Bi4SiSe7 (P-3m1, no. 164), P_{i}
functional: a hydrogen-like model (on r2SCAN+rVV10's band mass)
remark: a hydrogen-like estimate
donor ionization energy: 0.00 eV